Simulation summary

compound  system  theory  remark  result
gas-phase reaction Ga(MeCp)3 → Ga(MeCp)2 + MeCp  -  a collision-limit estimate on r2SCAN-D4//PBE0-D3(BJ)  not checked against measurements  log10 of an upper bound on the high-pressure rate constant in s⁻¹ at 200 °C -3.8; log10 of an upper bound on the high-pressure rate constant in s⁻¹ at 300 °C 0.6; log10 of an upper bound on the high-pressure rate constant in s⁻¹ at 400 °C 3.6
gas-phase reaction SF3 → SF2 + F  -  a collision-limit estimate on PBE0-D3(BJ)  not checked against measurements  log10 of an upper bound on the high-pressure rate constant in s⁻¹ at 200 °C -11.7; log10 of an upper bound on the high-pressure rate constant in s⁻¹ at 300 °C -6.9; log10 of an upper bound on the high-pressure rate constant in s⁻¹ at 400 °C -3.5
gas-phase reaction MoF(OH)4 → Mo(OH)4 + F  -  a collision-limit estimate on PBE0-D3(BJ)  not checked against measurements  log10 of an upper bound on the high-pressure rate constant in s⁻¹ at 200 °C -30.6; log10 of an upper bound on the high-pressure rate constant in s⁻¹ at 300 °C -22.1; log10 of an upper bound on the high-pressure rate constant in s⁻¹ at 400 °C -16.2
the gas-phase reaction Fe(tfac)2 → Fe(tfac) + tfac  tfac: trifluoroacetylacetonato  a collision-limit estimate on ωB97M(2)//PBE0-D3(BJ)  not checked against measurements; a ground state's spin is unsure  log10 of an upper bound on the high-pressure rate constant in s⁻¹ at 200 °C -33.1; log10 of an upper bound on the high-pressure rate constant in s⁻¹ at 300 °C -23.7; log10 of an upper bound on the high-pressure rate constant in s⁻¹ at 400 °C -17.0
gas-phase reaction TeI2 → TeI + I  -  a collision-limit estimate on r2SCAN-D4//PBE0-D3(BJ)  not checked against measurements; spin-orbit coupling is treated only roughly  log10 of an upper bound on the high-pressure rate constant in s⁻¹ at 200 °C -0.6; log10 of an upper bound on the high-pressure rate constant in s⁻¹ at 300 °C 2.2; log10 of an upper bound on the high-pressure rate constant in s⁻¹ at 400 °C 4.2
gas-phase reaction [Sc(NMe2)3]2 → 2 Sc(NMe2)3  -  a collision-limit estimate on ωB97M-V//PBE0-D3(BJ)  not checked against measurements  log10 of an upper bound on the high-pressure rate constant in s⁻¹ at 200 °C -8.6; log10 of an upper bound on the high-pressure rate constant in s⁻¹ at 300 °C -3.7; log10 of an upper bound on the high-pressure rate constant in s⁻¹ at 400 °C -0.4
the gas-phase reaction [AlMe2Et]2 → 2 AlMe2Et  -  a collision-limit estimate on r2SCAN-D4//PBE0-D3(BJ)  not checked against measurements  log10 of an upper bound on the high-pressure rate constant in s⁻¹ at 200 °C 11.4
the gas-phase reaction Al(NiPr2)3 → Al(NiPr2)2 + NiPr2  -  a collision-limit estimate on r2SCAN-D4//PBE0-D3(BJ)  not checked against measurements  log10 of an upper bound on the high-pressure rate constant in s⁻¹ at 200 °C -14.0; log10 of an upper bound on the high-pressure rate constant in s⁻¹ at 300 °C -7.8; log10 of an upper bound on the high-pressure rate constant in s⁻¹ at 400 °C -3.5
gas-phase reaction TeH(vinyl) → TeH + vinyl  -  a collision-limit estimate on r2SCAN-D4//PBE0-D3(BJ)  not checked against measurements; spin-orbit coupling is treated only roughly  log10 of an upper bound on the high-pressure rate constant in s⁻¹ at 200 °C -9.0; log10 of an upper bound on the high-pressure rate constant in s⁻¹ at 300 °C -4.5; log10 of an upper bound on the high-pressure rate constant in s⁻¹ at 400 °C -1.3
gas-phase reaction [La(SMe)3]2 → 2 La(SMe)3  -  a collision-limit estimate on r2SCAN-D4//PBE0-D3(BJ)  not checked against measurements  log10 of an upper bound on the high-pressure rate constant in s⁻¹ at 200 °C -8.8; log10 of an upper bound on the high-pressure rate constant in s⁻¹ at 300 °C -3.9; log10 of an upper bound on the high-pressure rate constant in s⁻¹ at 400 °C -0.5
gas-phase reaction CuCp(CO) → CuCp + CO  -  a collision-limit estimate on CCSD(T)//PBE0-D3(BJ)  not checked against measurements  log10 of an upper bound on the high-pressure rate constant in s⁻¹ at 200 °C -4.5; log10 of an upper bound on the high-pressure rate constant in s⁻¹ at 300 °C -0.5; log10 of an upper bound on the high-pressure rate constant in s⁻¹ at 400 °C 2.2
the gas-phase reaction SnH3(NiPr2) → SnH3 + NiPr2  -  a collision-limit estimate on ωB97M-V//PBE0-D3(BJ)  not checked against measurements  log10 of an upper bound on the high-pressure rate constant in s⁻¹ at 200 °C -8.1; log10 of an upper bound on the high-pressure rate constant in s⁻¹ at 300 °C -3.4; log10 of an upper bound on the high-pressure rate constant in s⁻¹ at 400 °C -0.1
gas-phase reaction NiCl2(py) → NiCl2 + pyridine  py: pyridine  a collision-limit estimate on ωB97M(2)//PBE0-D3(BJ)  not checked against measurements  log10 of an upper bound on the high-pressure rate constant in s⁻¹ at 200 °C 2.1; log10 of an upper bound on the high-pressure rate constant in s⁻¹ at 300 °C 4.8; log10 of an upper bound on the high-pressure rate constant in s⁻¹ at 400 °C 6.6
the gas-phase reaction ZnH(hmds) → ZnH + hmds  hmds: bis(trimethylsilyl)amido  a collision-limit estimate on ωB97M(2)//PBE0-D3(BJ)  not checked against measurements  log10 of an upper bound on the high-pressure rate constant in s⁻¹ at 200 °C -26.0; log10 of an upper bound on the high-pressure rate constant in s⁻¹ at 300 °C -18.1; log10 of an upper bound on the high-pressure rate constant in s⁻¹ at 400 °C -12.7
the gas-phase reaction MnEt(CO)5 → MnEt(CO)4 + CO  -  a collision-limit estimate on PBE0-D3(BJ)  not checked against measurements  log10 of an upper bound on the high-pressure rate constant in s⁻¹ at 200 °C 6.2; log10 of an upper bound on the high-pressure rate constant in s⁻¹ at 300 °C 8.1; log10 of an upper bound on the high-pressure rate constant in s⁻¹ at 400 °C 9.5
gas-phase reaction Ta(NtBu)(OMe)3 → Ta(NtBu)(OMe)2 + OMe  -  a collision-limit estimate on ωB97M-V//PBE0-D3(BJ)  not checked against measurements  log10 of an upper bound on the high-pressure rate constant in s⁻¹ at 200 °C -30.5; log10 of an upper bound on the high-pressure rate constant in s⁻¹ at 300 °C -21.5; log10 of an upper bound on the high-pressure rate constant in s⁻¹ at 400 °C -15.2
gas-phase reaction Si(SiCl3)(NMe2)3 → Si(NMe2)3 + SiCl3  -  a collision-limit estimate on ωB97M(2)//PBE0-D3(BJ)  not checked against measurements  log10 of an upper bound on the high-pressure rate constant in s⁻¹ at 200 °C -19.1; log10 of an upper bound on the high-pressure rate constant in s⁻¹ at 300 °C -12.2; log10 of an upper bound on the high-pressure rate constant in s⁻¹ at 400 °C -7.4
gas-phase reaction SeMe(NCO) → SeMe + NCO  -  a collision-limit estimate on PBE0-D3(BJ)  not checked against measurements  log10 of an upper bound on the high-pressure rate constant in s⁻¹ at 200 °C -10.7; log10 of an upper bound on the high-pressure rate constant in s⁻¹ at 300 °C -5.8; log10 of an upper bound on the high-pressure rate constant in s⁻¹ at 400 °C -2.3
gas-phase reaction Sc(acac)3 → Sc(acac)2 + acac  acac: acetylacetonato  a collision-limit estimate on PBE0-D3(BJ)  not checked against measurements; the functionals disagree widely  log10 of an upper bound on the high-pressure rate constant in s⁻¹ at 200 °C -27.6; log10 of an upper bound on the high-pressure rate constant in s⁻¹ at 300 °C -19.1; log10 of an upper bound on the high-pressure rate constant in s⁻¹ at 400 °C -13.2
gas-phase reaction SiH2Et2 → SiH2Et + Et  -  a collision-limit estimate on r2SCAN-D4//PBE0-D3(BJ)  not checked against measurements  log10 of an upper bound on the high-pressure rate constant in s⁻¹ at 200 °C -15.6; log10 of an upper bound on the high-pressure rate constant in s⁻¹ at 300 °C -9.3; log10 of an upper bound on the high-pressure rate constant in s⁻¹ at 400 °C -4.9
gas-phase reaction W(NH2)6 → W(NH2)5 + NH2  -  a collision-limit estimate on ωB97M-V//PBE0-D3(BJ)  not checked against measurements  log10 of an upper bound on the high-pressure rate constant in s⁻¹ at 200 °C -2.2; log10 of an upper bound on the high-pressure rate constant in s⁻¹ at 300 °C 1.7; log10 of an upper bound on the high-pressure rate constant in s⁻¹ at 400 °C 4.4
gas-phase reaction Nb(NMe2)5 → Nb(NMe2)4 + NMe2  -  a collision-limit estimate on ωB97M(2)//PBE0-D3(BJ)  not checked against measurements  log10 of an upper bound on the high-pressure rate constant in s⁻¹ at 200 °C -4.9; log10 of an upper bound on the high-pressure rate constant in s⁻¹ at 300 °C -0.6; log10 of an upper bound on the high-pressure rate constant in s⁻¹ at 400 °C 2.4
the gas-phase reaction ZrF(OMe)3 → ZrF(OMe)2 + OMe  -  a collision-limit estimate on ωB97M-V//PBE0-D3(BJ)  not checked against measurements  log10 of an upper bound on the high-pressure rate constant in s⁻¹ at 200 °C -32.0; log10 of an upper bound on the high-pressure rate constant in s⁻¹ at 300 °C -22.8; log10 of an upper bound on the high-pressure rate constant in s⁻¹ at 400 °C -16.4
the gas-phase reaction GaH2F → GaHF + H  -  a collision-limit estimate on ωB97M(2)//PBE0-D3(BJ)  not checked against measurements  log10 of an upper bound on the high-pressure rate constant in s⁻¹ at 200 °C -19.5; log10 of an upper bound on the high-pressure rate constant in s⁻¹ at 300 °C -13.2; log10 of an upper bound on the high-pressure rate constant in s⁻¹ at 400 °C -8.7
the gas-phase reaction [Ga(OMe)]2 → 2 Ga(OMe)  -  a collision-limit estimate on PBE0-D3(BJ)  not checked against measurements  log10 of an upper bound on the high-pressure rate constant in s⁻¹ at 200 °C 5.2; log10 of an upper bound on the high-pressure rate constant in s⁻¹ at 300 °C 7.5; log10 of an upper bound on the high-pressure rate constant in s⁻¹ at 400 °C 9.0
gas-phase reaction TaCl5(NH2Me) → TaCl5 + MeNH2  -  a collision-limit estimate on r2SCAN-D4//PBE0-D3(BJ)  not checked against measurements  log10 of an upper bound on the high-pressure rate constant in s⁻¹ at 200 °C 4.5; log10 of an upper bound on the high-pressure rate constant in s⁻¹ at 300 °C 6.9; log10 of an upper bound on the high-pressure rate constant in s⁻¹ at 400 °C 8.5
gas-phase reaction Si2H6 → SiH2(SiH3) + H  -  a collision-limit estimate on ωB97M-V//PBE0-D3(BJ)  not checked against measurements  log10 of an upper bound on the high-pressure rate constant in s⁻¹ at 200 °C -23.7; log10 of an upper bound on the high-pressure rate constant in s⁻¹ at 300 °C -16.5; log10 of an upper bound on the high-pressure rate constant in s⁻¹ at 400 °C -11.4
the gas-phase reaction [InMe2(OAc)]2 → 2 InMe2(OAc)  -  a collision-limit estimate on CCSD(T)//PBE0-D3(BJ)  not checked against measurements  log10 of an upper bound on the high-pressure rate constant in s⁻¹ at 200 °C 10.3; log10 of an upper bound on the high-pressure rate constant in s⁻¹ at 300 °C 12.1
gas-phase reaction ZrCl → Zr + Cl  -  a collision-limit estimate on r2SCAN-D4//PBE0-D3(BJ)  not checked against measurements; spin-orbit coupling is treated only roughly; a ground state's spin is unsure  log10 of an upper bound on the high-pressure rate constant in s⁻¹ at 200 °C -40.1; log10 of an upper bound on the high-pressure rate constant in s⁻¹ at 300 °C -30.5; log10 of an upper bound on the high-pressure rate constant in s⁻¹ at 400 °C -23.8
the gas-phase reaction Hf(MeCp)(OiPr)3 → Hf(MeCp)(OiPr)2 + OiPr  -  a collision-limit estimate on PBE0-D3(BJ)  not checked against measurements  log10 of an upper bound on the high-pressure rate constant in s⁻¹ at 200 °C -30.1; log10 of an upper bound on the high-pressure rate constant in s⁻¹ at 300 °C -21.3; log10 of an upper bound on the high-pressure rate constant in s⁻¹ at 400 °C -15.2
gas-phase reaction IrCp(CO)(PH3) → IrCp(PH3) + CO  -  a collision-limit estimate on PBE0-D3(BJ)  not checked against measurements; a species has a lower, rearranged form  log10 of an upper bound on the high-pressure rate constant in s⁻¹ at 200 °C -15.3; log10 of an upper bound on the high-pressure rate constant in s⁻¹ at 300 °C -9.4; log10 of an upper bound on the high-pressure rate constant in s⁻¹ at 400 °C -5.3
gas-phase reaction TaCl4(hfac) → TaCl4 + hfac  hfac: hexafluoroacetylacetonato  a collision-limit estimate on ωB97M-V//PBE0-D3(BJ)  not checked against measurements  log10 of an upper bound on the high-pressure rate constant in s⁻¹ at 200 °C -21.4; log10 of an upper bound on the high-pressure rate constant in s⁻¹ at 300 °C -13.9; log10 of an upper bound on the high-pressure rate constant in s⁻¹ at 400 °C -8.6